DFT results

amorphous solid Mo54N36O10 (melt-and-quench method) was studied in DFT-PBEsol (remark: not fully relaxed; a learned potential made the glass), where its electronic density of states at the Fermi energy equals 0.48 states/(eV atom). Within ωB97M-V/SMD//B3LYP-D4, the breaking of the Si-O bond in a cluster model of SiO2, SiF3-OSiH3, on reaction with HF2⁻ in the aqueous phase (6 additional explicit water molecules, 1 M etchant, associative mechanism) (remark: this method missed its lab check) is found to have an electronic energy ΔE of the third reaction intermediate (adduct) measured from the separated reactants of -106.0 kJ mol⁻¹, a relative electronic energy of TS4 (Si–O bond breaking, separated reactants set to zero) of -80.4 kJ mol⁻¹ and an electronic energy of the post-reaction complex with respect to the separated reactants of -80.7 kJ mol⁻¹. A C atom (in a molecule with no bond to the surface; bonded to H, N and 2 C; one of 2 alike) of intact adsorbed SiH3(NiPr2) on pristine iridium (111) substrate (adsorption density 0.98 nm⁻²) was studied in r²SCAN ΔSCF on r²SCAN+rVV10 geometries (remark: its lab check passed, but had no case like this; at best metastable, as a reacted form is lower), where its C 1s BE (vs. E_F, one-point calibration to experiment) equals 284.61 eV. AgLaP2Se6 (monolayer, CuInP2S6-type) (uniform switching path, fixed lattice constants) was studied in DFT-r2SCAN (remark: not checked against measurements), where its polarization reversal barrier equals 94.00 meV per 10-atom cell.